Q: What does DFT-PBEsol give for HfNb4C3NH (Cm)?
A: The D_calc is 9.12 g/cm3, the ΔE vs. competing phases is 37 meV per atom and the DOS at the Fermi level is 0.27 per eV per atom.

Q: What does r2SCAN+U+rVV10 give for O3-cobalt dioxide?
A: The bulk modulus is 81 GPa.

Q: What does DFT (r2SCAN) give for CaLaSi2 (Amm2)?
A: The modulus of rigidity (G) is 44 GPa and the Young's modulus of elasticity is 107 GPa.

Q: What does DFT (r2SCAN) give for tetragonal Y3Mn2Co4 (I41/amd)?
A: The bulk modulus is 96 GPa.

Q: What does DFT (r2SCAN) give for TiAu12 (Im-3)?
A: The D_calc is 17.30 g/cm3, the ΔE vs. competing phases is 39 meV per atom, the energy of cohesion is 3.57 eV atom⁻¹ and the DOS at the Fermi level is 0.49 per eV per atom.

Q: What does r2SCAN+rVV10 give for tetragonal CaSnTe2 (I41/amd)?
A: The D_calc is 5.33 g/cm3 and the energy of cohesion is 3.73 eV atom⁻¹.

Q: What does DFT (r2SCAN) give for a monoclinic Ti4Os5Ge(221) slab (P21/m)?
A: The surface energy is 2.91 J m⁻².

Task: estimate the r2SCAN's bands with HSE06's correction to the gap (without spin-orbit coupling) result for trigonal Si30BC28N (P3) (temperature: 300, carriers: electrons, doping: 19).
Answer: computed band gap of the band structure used 2.80 eV

Task: estimate the DFT (r2SCAN) result for CaY4W2O12 (C2/m).
Answer: D_calc 6.22 g/cm3, ΔE vs. competing phases 30 meV per atom and energy of cohesion 6.91 eV atom⁻¹

Task: estimate the the study of doping limits (r2SCAN+rVV10, against HSE06's band edges) result for orthorhombic ordered In0.8Ga0.2As (Imm2).
Answer: p-type pinning energy relative to the VBM -0.63 eV and n-type Fermi-level pinning position below the conduction band edge -0.99 eV

Q: What does r2SCAN for the defects, against the other code's G0W0 band edges give for cubic ordered BaHf0.5Ti0.5O3 (Fm-3m)?
A: The p-type limit of E_F − E_V(G0W0) is 1.03 eV and the n-type doping limit below the G0W0 CBM is -0.41 eV.

Q: What does r2SCAN+rVV10 give for monoclinic Sr2TaN3 (C2/c)?
A: The D_calc is 6.28 g/cm3, the ΔE vs. competing phases is -140 meV per atom and the energy of cohesion is 5.82 eV atom⁻¹.